Calculated properties

## interstitial N at the Σ9 (221)[1-10] symmetric tilt grain boundary in CsCl-type NiAl, most stable interstitial site, one solute atom per 0.74 nm²
DFT (r2SCAN) results
remark: not checked against measurements
segregation energy from the NiAl lattice interior, interstitial reference site (negative = stable segregation): -1.35 eV